{"compound": "tetragonal Al4AsS3", "space_group": "I4/mmm", "system": "+2.4% uniaxial strain along [001]", "method": "DFT-r2SCAN", "softest optical mode frequency at q = 0 (negative if unstable) [cm-1]": -102.1}
{"compound": "B2 PdAl", "space_group": "Pm-3m", "system": "+3.38% shear strain between [110] and [001]", "method": "HSEsol", "calculated energy band gap [eV]": 0.00}
{"compound": "tetragonal molybdenum nitride Mo4N3", "space_group": "I4/mmm", "method": "AM05", "DOS within ~0.2 eV of E_F [states/eV per atom]": 0.879}
{"compound": "orthorhombic ordered Ta0.5Nb0.5As", "space_group": "Imm2", "method": "DFT-r2SCAN", "cell parameter a [Å]": 3.443, "b [Å]": 3.456, "length of lattice vector c [Å]": 11.75, "density [g/cc]": 10.06, "mean NN distance [Å]": 2.617}
{"compound": "tetragonal ordered Ba0.5Sr0.5Te", "space_group": "P4/mmm", "system": "-1% uniaxial strain along [001]", "method": "M06", "calculated direct band gap [eV]": 3.015}
{"compound": "cubic intermetallic ZrPdAgSn", "space_group": "F-43m", "method": "DFT-HSE06", "formation energy [eV atom⁻¹]": -0.51}
{"compound": "tetragonal In2S2Se", "space_group": "I41md", "method": "DFT-PBEsol", "bulk modulus [GPa]": 18}
{"compound": "monoclinic intermetallic Ir2CuZn", "space_group": "C2/m", "method": "DFT-PBEsol", "mean atomic volume [Å³ per atom]": 13.3}